HSE06 (partly with r2SCAN force constants) + T-matrix and Boltzmann transport predicts that oxygen in an interstitial position (O_i) in zincblende silicon carbide (neutral, defect concentration 1 × 10²⁰ cm⁻³) (remark: the same calculation in r2SCAN missed its lab check; from a small supercell, whose images affect the defect strongly; rough, as an atom is too loosely held to be harmonic) has a mean phonon-defect scattering rate from the force-constant change alone (2 THz) of 8.5 ns⁻¹, a mean phonon-defect scattering rate from the force-constant change alone (3 THz) of 120 ns⁻¹, a mean phonon-defect scattering rate from the force-constant change alone (4 THz) of 20 ns⁻¹, a mean phonon-defect scattering rate from the force-constant change alone (6 THz) of 42 ns⁻¹, a mean phonon-defect scattering rate from the force-constant change alone (8 THz) of 84 ns⁻¹ and a mean phonon-defect scattering rate from the force-constant change alone (12 THz) of 53 ns⁻¹.